When a Mg atom occupying an Ir lattice site in Cr3Ir in Pm-3n, No. 223 (dopant: Mg, 25%) is calculated with DFT-HSE06, the electronic DOS in a window of about ±0.4 eV centered on the Fermi energy is 0.654 states/eV per atom.